DFT results

Task: estimate the PBEsol result for the band of the antisymmetric Si-O stretch of O bonded to two Si (one mode per cell) at the reacting site before the step O-SiMe3* + Si2Cl6 → O-Si(SiCl3)Cl2* + SiMe3Cl (earlier: SiMe3(NMe2) binds at O-H and loses NMe2 as HNMe2; SiCl3 = trichlorosilyl) on α-cristobalite SiO2(101) with 4.9 single silanols per nm² (1.6 nm² cell) (remark: not checked against measurements).
Answer: infrared intensity (per cell, field normal to the surface) 360 km/mol